DFT results

Crystal  Symmetry  Theory  Result  expt.
kesterite Cu2ZnSiTe4  -  HSE06 hybrid DFT  calculated direct gap E_g^dir 1.44 eV  Cu2ZnSiTe4 (stannite, I-42m): band gap 1.47 eV (300 K, direct)
TbMnO3  Pnma  r2SCAN+U  G 79 GPa; Young's modulus 206 GPa  -
ScTi3N4  Cmmm  r2SCAN meta-GGA  G 194 GPa; Young's modulus 472 GPa  -
ThCr2Si2-type LaCo2Si2  -  r2SCAN meta-GGA  G 75 GPa; Young's modulus 184 GPa  -
BaZn4GeAs2  P4/mmm  r2SCAN meta-GGA  G 26.2 GPa; Young's modulus 68.5 GPa  -
Li4Fe3AlO8  R-3m  r2SCAN+U  stabilisation energy of spiral magnetic order with respect to the lowest-energy collinear order 0.3 meV per magnetic atom  -
ScSbTe  Pnma  r2SCAN+rVV10  bulk modulus K 69 GPa  -
Ag2MgSiSe3S  Cm  r2SCAN meta-GGA  total magnetic moment per atom 0.00 μ_B/atom  -